Simulation summary

formula, symmetry, system, functional, result
tetragonal dysprosium manganese silicide DyMn2Si2, #139, -, DFT-r2SCAN, density of states within about 0.2 eV of the Fermi level 0.836 states/eV per atom; spin polarisation near the Fermi level -60.28 %; largest spin moment on one atom 4.738 μB
vanadium phosphide VP, -, "(10-10) thin film, ~8 Å thick, outermost P replaced by As", DFT-PBEsol, density of states within about 0.2 eV of the Fermi level 0.930 states/eV per atom; spin polarisation near the Fermi level -5.02 %; largest spin moment on one atom 0.437 μB
tetragonal intermetallic WCoCuAl(110) surface, #99, 7.9 Å thick film, DFT-PBEsol, density of states within about 0.2 eV of the Fermi level 0.839 states/eV per atom; spin polarisation near the Fermi level -35.53 %; largest spin moment on one atom 0.938 μB
rhombohedral LuScSbBi(11-20) surface, #160, 8.6 Å thick film, PW91, density of states within about 0.2 eV of the Fermi level 0.282 states/eV per atom